Calculated properties

| Crystal | Symmetry | Case | Theory | Result | measured |
|---|---|---|---|---|---|
| CuNaF3(100) surface | Pnma, no. 62 | 8.3 Å slab | DFT-LDA | largest spin moment on one atom 0.000 μB | - |
| NiLaO6I(11-20) surface | P312, no. 149 | 5.2 Å slab | r2SCAN meta-GGA | largest spin moment on one atom 1.075 μB | - |
| CrEuO4(110) surface | I41/amd, no. 141 | 5.2 Å slab | PBEsol+SOC | largest spin moment on one atom 6.344 μB; largest orbital moment on one atom, in size 0.564 μB | - |
| NiF2 | Cmmm | - | r2SCAN meta-GGA | largest spin moment on one atom 1.739 μB | NiF2 (rutile, P42/mnm): ordered moment = 2 μB (for Ni) |